Simulation summary

Crystal	Symmetry	System	Theory	Formation energy [eV per atom]
cubic Co3AgN	No. 221	-	r2SCAN	0.10
KCrMo2O8	P-3m1	-	r2SCAN	-2.25
tetragonal ThNi8Si5	No. 140	-	r2SCAN	-0.64
tetragonal YFeSi	No. 129	spin-restricted	r2SCAN	-0.49
orthorhombic PtCuSi	No. 62	-	r2SCAN	-0.39
tetragonal CsLu3O4Br2	No. 123	-	r2SCAN+rVV10	-3.16
tetragonal Li3NbS4	No. 121	-	HSE06	-1.27
rhombohedral LiCoCl3	No. 161	-	r2SCAN+U+rVV10	-1.43
tetragonal NaBeP	No. 129	-	LAK	-0.54
hexagonal KZnP	No. 194	-	LAK	-0.64
hexagonal Ni2Mn3O8	No. 186	-	r2SCAN+U	-1.64
vacancy-ordered double perovskite Cs2HfCl6	-	-	PBE	-2.08